First-principles data

formula & symmetry & functional & mixing energy relative to CdS and HgS in the P63mc structure [meV/atom] \\
\hline
ordered Cd$_{0.75}$Hg$_{0.25}$S & Cm, monoclinic & Stillinger-Weber (force field) & 0.058 \\